Computed values

## bare Rh(111) surface, Ta atom (bonded to 5 N, and to 2 Rh of the surface) of intact adsorbed Ta(NMe2)5, adsorbate coverage of 1.01 per nm²
r2SCAN on r2SCAN+rVV10 geometries results
remark: at best metastable, as a reacted form is lower
Bader charge of Ta (ground state): 2.35 e
Bader charge of Ta (with the core hole, counting its charge): 1.90 e
adsorbate's gain of Bader electrons with the core hole (which overstates the charge transfer): 1.09

## [WO₂Cl(OH)₂(H₂O)]⁻ dissolved in water, oct., spin mult. 1
B3LYP-D4/C-PCM with 12 explicit outer waters results
mean bond length from W to Cl: 2.843 Å
mean bond length from W to oxo: 1.754 Å
mean bond length from W to hydroxide: 1.915 Å
mean bond length from W to water: 2.269 Å
number of hydrogen bonds donated to the outer waters: 4
number of hydrogen bonds accepted from the outer waters: 9

## surface reaction MoF₆(ads) + SiI₃(ads) → MoF₅(ads) + SiFI₃(ads) on Si-terminated tetragonal MoSi₂(112)
harmonic transition-state theory on r2SCAN+rVV10//rev-vdW-DF2 results
remark: the same calculation in rev-vdW-DF2 missed its lab check on barriers; only an estimate, as no saddle converged; further bonds break past the saddle
log10 of the forward rate constant in s⁻¹ (200 °C, per site at unit coverages): -3.4
log10 of the forward rate constant in s⁻¹ (300 °C, per site at unit coverages): -0.6
log10 of the forward rate constant in s⁻¹ (400 °C, per site at unit coverages): 1.3

## amorphous Al₂O₃ surface with an OH density of 7.2 nm⁻², MoCl5 adsorbed on a full inhibitor layer of ethanol (bound by EtOH + OH* → C2H5O* + H2O; 5.4 per nm²), supercell area of 1.11 nm²
rev-vdW-DF2//r2SCAN+rVV10 results
remark: not checked against measurements; one patch of a glass that a learned potential made; the slab has a lower form
molecular adsorption energy (negative if bound): -0.80 eV

## amorphous MoO3 with 4.1 OH per nm² (a model of molybdenum's native oxide), reaction Ru(tmm)(CO)3 → Ru(tmm)(CO)2* + CO (Ru(tmm)(CO)3 = tricarbonyl(trimethylenemethane)ruthenium) at a full inhibitor layer of 3-hexyne (bound by hexyne + H* → C6H11*; 2.7 per nm²), 1.46 nm² cell, gas at 10 Pa
transition-state theory on HSE06-D3(BJ)//r2SCAN+rVV10 results
remark: not checked against measurements; an unconfirmed saddle; one patch of a glass that a learned potential made; with estimated vibrations
Arrhenius activation energy of the reaction from the adsorbed state (250 °C): 2.09 eV
log10 of the rate constant of the reaction from the adsorbed state in s⁻¹ (250 °C): -6.6
log10 of the reverse rate constant in s⁻¹ (250 °C): 10.2
log10 of the reaction probability per collision (250 °C): -19.9

## RuCp2 adsorbed on dried amorphous SiO2, with strained, exposed Si and 1.4 free OH per nm², 0.69 intact molecules per nm²
r2SCAN+rVV10 results
remark: one small patch, and a learned potential made the glass; the surface is metastable, as it has a lower form
shortest nonbonded distance from adsorbate Ru to surface H: 2.75 Å
largest change in Ru-C bond length on adsorption: 0.015 Å

## nitrogen vacancy near the SiO₂/GaN(1-100) interface, 0.5 Å into the GaN from interface 1, total charge +2, reaction: H in the N vacancy → the vacancy + H on a nearby anion
HISS results
remark: one path at one site in one model; not checked against measurements
forward barrier: 2.62 eV
reverse barrier: 3.27 eV
reaction energy (final less initial state): -0.65 eV

## O-vacancy defect near the interface of an amorphous La₂O₃ film on amorphous HfO₂, 4-coordinated site (all La) in amorphous La₂O₃, 3.5 Å away from interface 2
hybrid DFT (HSE06) results
remark: one site in one model; a nearby site is lower; a lower state of another sort isn't counted; not converged with the cell's size; a lower structure may be missing; this method missed its lab check
transition level above valence band of amorphous La2O3 (+2/+1): 3.65 eV
transition level below conduction band of amorphous La2O3 (+2/+1): 1.07 eV
transition level above valence band of amorphous HfO2 (+2/+1): 4.37 eV
transition level below conduction band of amorphous HfO2 (+2/+1): 1.18 eV